SnHfSi2O8 (Fmm2, No. 42) by SevenNet-0 (machine-learned potential) (remark: doubtful: the cell and its end members may not have kept one structure) => ΔH_mix relative to HfSiO4 (Fmmm) and SnSiO4 (Fmmm) -25.70 meV/atom